DFT results

Calculations on AgAl11O17 in Cmcm with r2SCAN yield an avg. Bader vol. (Ag) of 24.7 Å³, an avg. Bader vol. (Al) of 3.3 Å³ and an avg. Bader vol. (O) of 14.1 Å³.

Calculations on SrLa3Fe4O12 in Pm with HSE06 yield a magnitude of the largest Fe magnetic moment within atomic spheres of 3.86 μ_B.

Calculations on CuGeTa4 in P4/mcc, No. 124 with r2SCAN yield a Drude plasma frequency of 3.19 eV, a root mean square (RMS) electron velocity on the Fermi surface of 2.80 ×10⁵ m/s, a bulk resistivity × electron mean free path of 14.5 ×10⁻¹⁶ Ω m², a smallest principal plasma frequency of 2.55 eV, an ω_p,max of 4.20 eV and a resistivity–mean free path product along the best axis of 9.02 ×10⁻¹⁶ Ω m².

Calculations on Ca2P3Zn2 in C2/m, No. 12 with r2SCAN yield an elastic stiffness constant C44 of 52.4 GPa, an elastic stiffness constant C55 of 47.2 GPa, an elastic stiffness constant C66 of 33.3 GPa, an elastic stiffness constant C15 of -6.1 GPa, an elastic stiffness constant C25 of 3.0 GPa and an elastic stiffness constant C35 of -11.1 GPa.

With r2SCAN, we obtain for MnPd2Pt9 in P4/mmm, No. 123 a Fermi-level density of states g(E_F) in the presence of SOC of 1.30 per eV per atom.

With r2SCAN, we obtain for Al4LaMg8 in I4/mmm, No. 139 an EFG tensor eigenvalue V_zz for La of -2.18 ×10²¹ V/m², an EFG asymmetry parameter η at the La site of 0.00, a modulus of the lanthanum nuclear quadrupole coupling e²Qq/h of 10.9 MHz, a highest nuclear quadrupole resonance frequency of lanthanum of 2.33 MHz, an EFG tensor eigenvalue V_zz for Al of -0.72 ×10²¹ V/m² and an EFG asymmetry parameter η at the Al site of 0.43.

With r2SCAN, we obtain for AsC4Ti6 in Cmcm, No. 63 an interband contribution to ε_2 at 3 eV of 16 and an interband contribution to ε_2 at 5 eV of 10.

With r2SCAN, we obtain for AlF5Li2 in Cmcm, No. 63 a nearest-neighbour bond length d(Al–F) of 1.77 Å and a nearest-neighbour bond length d(Li–F) of 1.87 Å.

With r2SCAN, we obtain for Ga2GeLa2 in C2/m, No. 12 an average interband contribution to Im(ε) in the 800–2500 nm range of 27.

Calculations on LiSr2Fe2N3 in C2/c with r2SCAN yield an elastic stiffness constant C46 of -15.7 GPa.

With r2SCAN, we obtain for HfNbRu2 in Fm-3m a saturation magnetic polarisation J_s of 0.048 T and a spin polarization at E_F of 40 %.

Calculations on Ca2LaSi4 in Immm, No. 71 with r2SCAN yield a Re(ε) at 633 nm of 2.0 and an ε″(633 nm) of 9.6.

Calculations on Cl8Cs3Hg2K in P-3m1, No. 164 with r2SCAN+rVV10 yield a VB1–VB2 splitting of 0.00 eV.

Calculations on C13H22O2 in Cc, No. 9 with r2SCAN+rVV10 shifted to the HSE06 gap yield an E_onset (direct absorption, α = 1/μm) of 5.03 eV, a theoretical absorption onset relative to the band gap of 0.07 eV, an E_onset (direct absorption, α = 10/μm) of 5.07 eV, a direct optical absorption coefficient α at λ = 589 nm of 0.00 per μm and an ideal solar cell efficiency η (thickness L = 0.5 μm, direct absorption) of 0.0 %.

With r2SCAN, we obtain for Mg3BeAl8O16 in P63mc a nearest-neighbour bond length d(Be–O) of 1.60 Å, a nearest-neighbour bond length d(Al–O) of 1.79 Å and a nearest-neighbour bond length d(Mg–O) of 1.92 Å.

With r2SCAN, we obtain for ordered VW0.5Mo0.5 in F-43m, No. 216 an unscreened free-electron (Drude) plasma energy of 7.23 eV, a lowest bulk plasmon energy of 10.94 eV, a −Re(ε)/Im(ε) at a wavelength of 633 nm of 0.00, a solar energy absorption of an opaque layer of 35 %, a visible light transmittance of a 10 nm film of 16 % and an average interband contribution to Im(ε) in the 800–2500 nm range of 32.

With r2SCAN, we obtain for Ca2Ga3SnZn4 in P-4m2, No. 115 a Re(ε) at 633 nm of 0.08 and an ε″(633 nm) of 22.

With r2SCAN, we obtain for Ag3Au4Mg in I4/mmm, No. 139 an elastic stiffness constant C11 of 146 GPa, an elastic stiffness constant C12 of 101 GPa, an elastic stiffness constant C13 of 110 GPa, an elastic stiffness constant C33 of 150 GPa, an elastic stiffness constant C44 of 45.8 GPa and an elastic stiffness constant C66 of 29.8 GPa.

Calculations on Mn5Si in P4/mmm, No. 123 with r2SCAN yield an average interband contribution to Im(ε) in the 800–2500 nm range of 30.

With r2SCAN+rVV10, we obtain for C28H38Cl2Cu2N2P2PtS2 in P-1, No. 2 an avg. Bader vol. (S) of 26.0 Å³ and an avg. Bader vol. (Cl) of 31.3 Å³.

With r2SCAN, we obtain for BaCoGe2Rh in I-4m2, No. 119 a net spin moment of 0.00 Bohr magnetons per atom.

With r2SCAN, we obtain for Sc6SiZn23 in Fm-3m, No. 225 an orbital-resolved DOS at E_F for Sc 3d (eV⁻¹ per Sc atom) of 0.75, an orbital-resolved DOS at E_F for Zn 3d (eV⁻¹ per Zn atom) of 0.007 and an orbital-resolved DOS at E_F for Si 3p (eV⁻¹ per Si atom) of 0.10.

Calculations on MnIn2F4 in I4/mmm with r2SCAN+U yield a m_e* (DOS) of 1.1 m_0, a conduction band effective density of states N_c at room temperature of 2.7e+19 per cm³, an energy difference from the first conduction band to the next with the same spin of 0.10 eV, a hole effective mass of 5.1 m_0, a hole DOS mass m_dh of 9.7 m_0 and an effective density of states at the valence band edge at room temperature of 7.6e+20 per cm³.

With r2SCAN+rVV10, we obtain for PS4Sr6 in Cmcm, No. 63 a P 3p orbital occupancy per atom of 4.9, a mean energy of the filled phosphorus 3p states measured from the Fermi level of -2.31 eV, a S 3p orbital occupancy per atom of 5.4 and a mean energy of the filled sulfur 3p states measured from the Fermi level of -4.16 eV.